tetragonal MgBeSi2P4 in I-4
functional: DFT-HSE06
remark: doubtful: it includes the strain energy of another functional's geometry
energy of mixing from MgSiP2 and BeSiP2 in the I-42d structure: 56.09 meV/atom